Simulation summary

According to DFT (r2SCAN), a random alloy of Al0.75Mn0.25B2 in P6/mmm has a formation energy of -0.10 eV per atom.
At the r2SCAN with HSE06 band edges level, a N substitutional on Sb in Hf₂ZrPt₄Sb₄ in I4̄2m (Wyckoff site 4e at 0, 0, 0.27, growth conditions giving the lowest defect formation energy) (remark: further charges may be stable) shows a formation energy with Fermi level at valence band top (charge +2) of 6.90 eV, a formation energy with Fermi level at valence band top (charge -1) of 6.53 eV, a formation energy with Fermi level at valence band top (charge -2) of 6.98 eV and a formation energy with Fermi level at valence band top (charge -4) of 10.13 eV.
According to DFT (r2SCAN), the Ca–Be complex (Ca_Ga–Be_Ga) in wurtzite gallium(III) nitride has a transition level above valence band (-1/-2) of 0.95 eV.
According to DFT (r2SCAN), Heusler ScPd₂Al(100) in Fm3̄m (terminated by ScAl over 2 Pd) has a work function of 3.54 eV.
According to DFT (r2SCAN), a neutral In-site vacancy in garnet-type Ca₃In₂Si₃O₁₂ (at the In-rich extreme) has a unrelaxed formation energy of 10.80 eV and a change of net moment of 1 μB.
At the r2SCAN+rVV10 level, a neutral P-site vacancy in BaCd₂P₂ in P3̄m1 (at the P-rich extreme) shows a formation energy of 2.91 eV.
According to DFT (r2SCAN), Coᵢ diffusion in zinc-blende gallium(III) phosphide (q = 0, unpaired electrons: 1) (remark: The search reached its limit of time before it had tried every likely hop, so a lower path is likelier than usual) has a migration barrier (in all three dimensions) of 0.33 eV.
At the DD-RSH-CAM level, Br on S's site in 2H-MoS2 in P63/mmc shows a transition level above valence band (+1/0) of 0.88 eV, a transition level below conduction band (+1/0) of 0.60 eV, a transition level above valence band (0/-1) of 1.41 eV and a transition level below conduction band (0/-1) of 0.06 eV.
At the hybrid DFT (HSE06) level, Li on Mg's site in Ca4MgSi2N6 in Fddd (remark: further charges may be stable) shows a transition level above valence band (0/-1) of 0.43 eV and a transition level below conduction band (0/-1) of 3.22 eV.
According to DFT (r2SCAN), Ba₈CuIn₂(100) in C2/m (terminated by Ba over Cu and, on the other side, terminated by Ba over Ba and In) has a mean surface energy of 0.43 J/m² and a mean tensile surface stress averaged over directions of 0.4 N/m.
At the r2SCAN with HSE06 band edges level, Al on Ti's site in tetragonal SrTiO3 in I4/mcm (in the growth that favours it most) (remark: further charges may be stable; By its imaginary polar vibration the perfect crystal would distort at 0 K, and these numbers are for the undistorted form) shows a formation energy with Fermi level at valence band top (charge +1) of 0.57 eV and a formation energy with Fermi level at valence band top (charge -1) of 1.45 eV.
At the DFT (r2SCAN) level, ordered Mg₀.₅Zn₁.₅Ga(011) in Immm (terminated by Zn over Mg) shows a work function of 4.11 eV.
According to DFT (r2SCAN), Pd₃Te₄(100) in C2/m (terminated by Pd over Te) has a work function of 4.92 eV.
According to DFT (r2SCAN), Zr₆ZnSn(110) in Pm3̄ (terminated by a half layer of Zr over ZnSn) has a work function of 3.74 eV.
According to r2SCAN+rVV10, C₁₀H₈Dy₂N₄O₁₄S in C2/c (remark: 4f levels left out) has a calculated layer band gap of 3.86 eV and a calculated layer least direct gap of 3.87 eV.
According to DFT (r2SCAN), Na₆CoSe₄(101̄0) in P6₃mc (terminated by Na over 2 Na) has an outer atoms move out from slab middle (Na) of -0.30 Å.
According to r2SCAN+rVV10 with HSE06 band edges, a S-site vacancy in Ba₂BiInS₅ in Cmc2₁ (lattice site 4a (0 0.5 0.91), growth environment most favourable for its incorporation) (remark: further charges may be stable) has a formation energy with Fermi level in mid gap of 1.37 eV.
According to DFT (r2SCAN), BiRuSbO₆(101̄0) in P3̄1c (terminated by a half layer of Bi₂O₄ over RuSb) has a surface energy of 0.97 J/m².
According to hybrid DFT (HSE06), ordered Ba₀.₅Sr₀.₅Te₀.₅Se₀.₅(101̄1) in R3m (terminated by a half layer of Te over Ba, from the bulk band edges) has an ionization potential of 5.19 eV.
At the DFT (r2SCAN) level, the (001) surface of Mn2Ir in Cmcm (ending in Mn2Ir over Mn2Ir) shows a moment within spheres of topmost atoms (Mn) of 4.04 μB.
At the DFT (r2SCAN) level, SmCrS₃(100) in Pnma (terminated by S over Sm) shows a surface energy of 0.73 J/m².
At the r2SCAN+rVV10 level, Ba₄In₂O₇(021) in Cmcm (terminated by a half layer of In over Ba) shows a filled surface states above valence top of 0.19 eV, an empty surface states below conduction bottom of 0.55 eV and a tensile surface stress averaged over directions of 0.8 N/m.
According to r2SCAN with HSE06 band edges, a F substitutional on O in norsethite barium magnesium carbonate in R3̄c (at the chemical potential limit most favorable to the defect) has a formation energy with Fermi level in mid gap of 2.15 eV.
At the hybrid DFT (HSE06) level, B on Mg's site next to a vacancy of O in MgO in Fm-3m (remark: B_Mg–v_O can rearrange into a lower defect) shows a net spin moment (charge +3) of 0 μB, a net spin moment (charge +2) of 1 μB, a net spin moment (charge +1) of 0 μB, a net spin moment (charge 0) of 1 μB and a net spin moment (charge -1) of 2 μB.